Task: estimate the r²SCAN+rVV10 result for Sr and Ge co-doped wurtzite GaN (8.33% and 8.33% of cation sites, respectively) (relaxed lattice parameters and positions (zero stress), one Ga40Sr4Ge4N48 SQS, no configurational averaging).
Answer: effective coordination number around N 3.7 and d_mean(N), bond length 1.947 Å